Simulation summary

MgB2SnO6 [R-3], Si_B defect, x_Si = 25%
functional: HSEsol
remark: doubtful: the moment doesn't fit the electron count, so bands are partly filled on this k-mesh
calculated widest gap near the Fermi level: 2.746 eV
calculated gap between filled and empty levels: 0.000 eV
net spin moment of the cell: 0.778 μB
largest spin moment on one atom: 0.327 μB

PbSi4Ge5 [I-4], O_i (q = 0) defect, 30 atoms/cell
functional: B3LYP
calculated widest gap near the Fermi level: 1.364 eV
calculated gap between filled and empty levels: 1.364 eV